First-principles data

NaFeO2 (Fd-3m), gap: own, wavelength: 589, thickness: 500 by r2SCAN+U -> calculated blueshift of the optical absorption onset from the electronic band gap 0.22 eV, calculated Kane energy EP of the lowest direct interband transition 0.00 eV, RI at 589 nm 2.39, Δn(589 nm) 0.075